## amorphous ternary oxide containing gallium and zinc in a mole ratio of 1 to 1, O atom (bonded to 2 Ga and 1 Zn; 3.81 Å from the defect) at interstitial H (charge -1; as H on metal; nearest metals Zn at 1.7 Å, Zn at 1.7 Å, Ga at 2.6 Å, Ga at 3.0 Å and Zn at 3.4 Å)
LAK on r2SCAN geometries results
remark: such values missed their lab check; a learned potential made the glass; the structure isn't a minimum in HSE06; usually not the lowest form at this charge
quadrupole coupling C_Q of ¹⁷O: 5.27 MHz

## cubic ScAl (space group Pm3̄m), vacancy-mediated migration of calcium, initial configuration Ca on Al site plus V(Al), ground-state pair has Ca shifted to the Sc site
DFT (r2SCAN) results
remark: not checked against measurements; the host rearranges differently round the pair and the lone vacancy
solute-vacancy binding energy (positive if they attract): 0.37 eV

## w-AlN, defect pair of a calcium atom occupying an aluminum lattice site and a titanium atom occupying an aluminum lattice site, charge +1, spin 1/2, about C1 symmetry, nucleus: Al with 4 N at 1.85 to 1.90 Å, 1.9 Å from the atom with the most spin, the lower in isotropic coupling's size of 2 such
hybrid DFT (HSE06) results
remark: the isotropic part lacks core polarization
principal ²⁷Al hyperfine value (smallest in size): -25.6 MHz
principal ²⁷Al hyperfine value (middle in size): -27.6 MHz
principal ²⁷Al hyperfine value (largest in size): -28.4 MHz

## wurtzite GaN, defect pair of a manganese atom occupying a gallium lattice site and a zinc atom occupying a gallium lattice site, charge -1, spin 2, about Cs symmetry, nucleus: Ga with 4 N at 1.95 Å, 3.2 Å from the atom with the most spin, mean of 2 alike
PBEsol on HSE06 geometries results
quadrupole coupling eQVzz/h of ⁶⁹Ga: -2.26 MHz
net spin on the atom (in its Voronoi cell): 0.006 electrons